Computed values

Task: estimate the LDA (Quantum ESPRESSO, on a learned potential's structure) result for Cu Σ3(112) with C_i at each of GB sites 1 and 2.
Answer: segregation energy per defect -0.303 eV and boundary energy 0.0943 J/m²

Task: estimate the PET-MAD (a learned potential) result for a Σ7(0001) twist GB in ruthenium containing substitutional sulfur at the compressed site.
Answer: segregation energy per defect -1.22 eV, boundary energy 0.653 J/m² and excess volume 0.390 Å

Q: What does PET-MAD (a learned potential) give for a Σ17(530) grain boundary in Cu with S for its roomy atom?
A: The segregation energy per defect is -0.461 eV, the boundary energy is 0.708 J/m² and the excess volume is 0.719 Å.

Q: What does LDA (Quantum ESPRESSO, on a learned potential's structure) give for a (101̄3) grain boundary in ruthenium with carbon occupying interstitial position 1?
A: The segregation energy per defect is -1.19 eV and the boundary energy is 0.0105 J/m².

Q: What does PET-MAD (a learned potential) give for a Σ5(310) grain boundary in Mo with C in hole 1 and C in hole 3 and C for its roomy atom and C for its tight atom?
A: The segregation energy per defect is -0.945 eV and the excess volume is 1.47 Å.

Q: What does r2SCAN (our DFT code, relaxing) give for a Σ19(116) grain boundary in Cu (structure 2) with O at interstitial site 1?
A: The segregation energy per defect is -0.941 eV, the boundary energy is 0.461 J/m², the excess volume is 0.339 Å and the specific resistance is 0.3245 fΩ m².

Q: What does PET-MAD (a learned potential) give for the O-decorated Σ3(112) GB in Mo (interstitial position 1)?
A: The segregation energy per defect is -2.18 eV, the boundary energy is -2.27 J/m² and the excess volume is 0.493 Å.

Q: What does PET-MAD (a learned potential) give for the S-decorated Σ3(111) GB in Mo (interstitial position 1)?
A: The segregation energy per defect is -1.89 eV, the boundary energy is 0.0417 J/m² and the excess volume is 0.723 Å.

Task: estimate the r2SCAN result for a Σ11(113) grain boundary in Mo with its tight atom taken out.
Answer: segregation energy per defect -3.05 eV, boundary energy 2.03 J/m², excess volume 0.304 Å and specific resistance 0.8357 fΩ m²

Q: What does PET-MAD (a learned potential) give for the O-doped Ru (101̄5) GB (interstitial positions 1 and 2 plus the large-volume and small-volume substitutional positions)?
A: The segregation energy per defect is -1.79 eV, the boundary energy is -1.73 J/m² and the excess volume is 1.00 Å.

Q: What does PET-MAD (a learned potential) give for a (202̄3) GB in Ru with interstitial O at site 3, S substituting for Ru at the expanded site and the Ru atom at the compressed site removed?
A: The segregation energy per defect is -1.36 eV, the boundary energy is 0.547 J/m² and the excess volume is 0.979 Å.

Q: What does PET-MAD (a learned potential) give for a Σ13(510) grain boundary in Cu with C in hole 2 and S for its tight atom?
A: The segregation energy per defect is -0.671 eV, the boundary energy is 0.27 J/m² and the excess volume is 0.808 Å.